When a Ga atom (with a share of the trapped electrons; neighbours O at 1.88, 1.91 and 1.93 Å; nearest metal Ga at 2.70 Å; 3.1 Å from the defect) at interstitial H (charge -1; as a hydroxyl; nearest metals Zn at 2.6 Å, Zn at 2.7 Å, In at 2.7 Å, Ga at 3.1 Å and Ga at 3.3 Å) in amorphous InGaZnO4 is calculated with DFT (r2SCAN) (remark: a learned potential made the glass; metals trap two of the electrons, and in HSE06 such forms are almost never as stable as charge +1; includes a lasting rearrangement of the glass), the Δns in the atomic sphere relative to the same atom without the defect is 0.13.